DFT results

formula & symmetry & functional & result \\
\hline
AlZn$_{6}$CuSr$_{2}$ & R$\bar{3}$m, rhombohedral & DFT (r2SCAN) & formation energy -0.20 eV/atom \\
IrRuFeGe & F$\bar{4}$3m, cubic & DFT (r2SCAN) & logarithmic volume derivative of the magnetic moment 0.39; bulk modulus under hydrostatic loading 244 GPa \\
ThCe$_{3}$Cs$_{3}$Te$_{8}$ & R$\bar{3}$m, rhombohedral & r2SCAN+rVV10 shifted to the HSE06 gap & n$_{∞}$ 2.28; electronic contribution to the dielectric constant 5.19; RI at 589 nm 2.46; static electronic birefringence 0.142; Δn(589 nm) 0.238; optical absorption edge at 1 μm⁻¹ (direct transitions only) 2.16 eV \\
Mo$_{4}$GaLi$_{2}$Cs$_{3}$O$_{16}$ & I$\bar{4}$2d, tetragonal & DFT (r2SCAN) & B$_{0}$ 23 GPa \\
GaZn$_{2}$Hf & P4/mmm, tetragonal & DFT (r2SCAN) & real part of the dielectric function at 633 nm 11; optical dielectric constant (imaginary part, 633 nm) 15 \\
MnPaF6 & R-3 & r2SCAN+U & electron DOS mass m$_{de}$ 6.0 m_0; effective density of states at the conduction band edge at 300 K 3.7e+20 cm⁻³; CB1–CB2 separation within the CBM spin channel 0.06 eV; spin splitting between the conduction band edges 0.15 eV; hole density-of-states effective mass 35 m_0; VB effective density of states at 300 K 5.2e+21 cm⁻³ \\
Ir$_{3}$RuFe$_{4}$ & I4/mmm, tetragonal & r2SCAN + spin-orbit coupling & magneto-crystalline anisotropy energy density K$_{MCA}$ 1.62 MJ/m³; magneto-crystalline anisotropy energy E$_{MCA}$ 0.27 meV per magnetic atom \\
KCu$_{3}$O$_{10}$As$_{2}$ & C2/m, monoclinic & DFT (r2SCAN) & electron effective mass in a direction tilted 2 degrees from the a axis 1.3 m_0; electron effective mass m$_{e}$* along the b direction 2.4 m_0; effective mass of electrons at an angle of 2° to the normal of the ab plane 6.6 m_0 \\
Ga$_{4}$Pd$_{2}$NiLa & R$\bar{3}$m, rhombohedral & DFT (r2SCAN) & atomic volume 17.4 Å3/atom \\
Sc$_{2}$Sr$_{2}$BaO$_{6}$ & I4/mmm, tetragonal & DFT (r2SCAN) & B$_{0}$ 108 GPa \\
CuPtSb & Cmce, orthorhombic & DFT (r2SCAN) & density of states at the Fermi level 0.34 per eV per atom \\
cubic FeF$_{3}$ & Pm$\bar{3}$m, cubic & GW (G0W0 from r2SCAN) & computed lowest direct bandgap 5.91 eV; computed E$_{gap}$ with SO coupling 5.88 eV; quasi-particle pole strength at the valence band top 0.73; spectral weight of the quasiparticle peak at the CBM 0.66 \\
TiCr$_{4}$Te$_{8}$ & P$\bar{3}$m1, trigonal & r2SCAN+rVV10 & average Bader charge of Cr 0.97 e; average Bader charge of Ti 1.43 e; average Bader charge of Te -0.66 e \\
Cd2MnS3 & Cm & DFT (r2SCAN) & E$_{hull}$ 13 meV/atom; cohesive energy 3.27 eV/atom; D$_{calc}$ 4.32 g/cm3 \\
MgY$_{4}$Se$_{7}$ & Cm, monoclinic & r2SCAN+rVV10 & electron DOS mass m$_{de}$ 0.78 m_0; effective density of states at the conduction band edge at 300 K 1.7e+19 cm⁻³; ΔE to next CB 0.48 eV; m$_{h}$* 0.62 m_0; hole density-of-states effective mass 0.86 m_0; VB effective density of states at 300 K 2e+19 cm⁻³ \\
HfH$_{2}$Po & R3m, rhombohedral & DFT (r2SCAN) & formation energy -0.41 eV/atom \\
OsAmRa$_{2}$O$_{6}$ & Fm$\bar{3}$m, cubic & DFT (r2SCAN) & local magnetic moment on Am 5.13 μ_B; local magnetic moment on Os -1.29 μ_B; local magnetic moment on O -0.12 μ_B \\
Hg$_{3}$RbF$_{9}$ & P6/mmm, hexagonal & hybrid DFT (HSE06) & computed band gap E$_{g}$ 0.00 eV \\
Zn$_{2}$RuSc$_{3}$ & Cmmm, orthorhombic & DFT (r2SCAN) & reflectivity at 450 nm 48 %; reflectivity at 550 nm 50 %; reflectivity at 633 nm 49 %; reflectivity at 650 nm 49 % \\
β-ZrBaF$_{6}$ & - & DFT (r2SCAN) & C$_{11}$ 158 GPa; C$_{12}$ 43.8 GPa; C$_{13}$ 14.0 GPa; C$_{22}$ 138 GPa; C$_{23}$ 86.5 GPa; C$_{33}$ 79.6 GPa \\
Sc$_{6}$As$_{2}$P$_{3}$S & C2/m, monoclinic & DFT (r2SCAN) & density of states at the Fermi level 0.17 per eV per atom \\
C$_{16}$H$_{13}$NO$_{5}$S$_{2}$Se & P2$_{1}$, monoclinic & r2SCAN+rVV10 & N 2p PDOS per atom integrated over occupied states 3.1; N 2p-band center vs. VBM (occupied states) -7.21 eV; Se 4p PDOS per atom integrated over occupied states 3.5; Se 4p-band center vs. VBM (occupied states) -3.43 eV; S 3p PDOS per atom integrated over occupied states 2.5; S 3p-band center vs. VBM (occupied states) -4.70 eV \\
Pd$_{2}$BaF$_{6}$ & I4/mmm, tetragonal & DFT (r2SCAN) & E(VB) − E(VB−1) in the spin channel of the valence-band maximum 0.31 eV \\
NpBa$_{2}$Se$_{2}$S$_{2}$ & I4/mmm, tetragonal & r2SCAN+rVV10 shifted to the HSE06 gap & n$_{o}$(589 nm) 2.70; n$_{c}$(589 nm) 2.72 \\
SnPb$_{5}$Se$_{6}$ & C2/m, monoclinic & r2SCAN+rVV10 & average Bader charge of Pb 0.94 e; average Bader charge of Sn 0.95 e; average Bader charge of Se -0.94 e \\
ZnCu$_{2}$O$_{4}$ & I4$_{1}$/amd, tetragonal & DFT (r2SCAN) & computed band gap E$_{g}$ 0.66 eV \\
CaFe2O4-type Er$_{2}$BaO$_{4}$ & - & DFT (r2SCAN) & B/G 1.94; longitudinal speed of sound 5.17 km s⁻¹; sound velocity v$_{T}$ (shear mode) 2.86 km s⁻¹; mean sound velocity v$_{m}$ 3.18 km s⁻¹; Debye temperature θ$_{D}$ 383 K; lower limit of lattice thermal conductivity 0.99 W/m·K \\
UBa$_{2}$KO$_{5}$ & Immm, orthorhombic & r2SCAN+U & magnitude of the Ba quadrupole coupling constant 60.4 MHz; maximum barium nuclear quadrupole resonance (NQR) frequency 33.6 MHz \\
Ca5V3O13 & P63/m & DFT (r2SCAN) & E(VB) − E(VB−1) in the spin channel of the valence-band maximum 0.00 eV \\
Cm(OH)2Br & P21/m & DFT (r2SCAN) & number of electrons in occupied 6d states per curium atom 1.2; centroid of the occupied Cm 6d PDOS (VBM set to zero) -3.01 eV; number of electrons in occupied 5f states per curium atom 7.1; centroid of the occupied Cm 5f PDOS (VBM set to zero) -1.00 eV; O 2p PDOS per atom integrated over occupied states 4.9; O 2p-band center vs. VBM (occupied states) -3.27 eV \\
ZrMnSe$_{3}$ & C2/m, monoclinic & DFT (r2SCAN) & electron DOS mass m$_{de}$ 0.70 m_0; effective density of states at the conduction band edge at 300 K 1.5e+19 cm⁻³; CB1–CB2 separation within the CBM spin channel 0.40 eV; m$_{h}$* 0.75 m_0; hole density-of-states effective mass 0.80 m_0; VB effective density of states at 300 K 1.8e+19 cm⁻³ \\
CrPdLaO$_{6}$ & P$\bar{3}$1c, trigonal & DFT (r2SCAN) & E$_{hull}$ 135 meV/atom; cohesive energy 5.12 eV/atom; D$_{calc}$ 5.67 g/cm3 \\